Compound	System	Method	Remark	Core-level In 3d binding-energy shift (relative to its element's mean in the defect-free film) [eV]
glassy InGaZnO4	In atom (neighbours O at 2.07, 2.11, 2.25, 2.26, 2.27 and 2.29 Å; nearest metal Zn at 3.09 Å; 3.21 Å from the defect) at interstitial H (charge +1; as a hydroxyl; nearest metals Zn at 2.5 Å, In at 2.6 Å, Ga at 3.0 Å, In at 3.0 Å and In at 3.2 Å)	LAK ΔSCF on r2SCAN geometries	not checked against measurements; a learned potential made the glass; includes a lasting rearrangement of the glass; without the cell's charged background, about 0.2 eV higher per unit of positive charge	0.02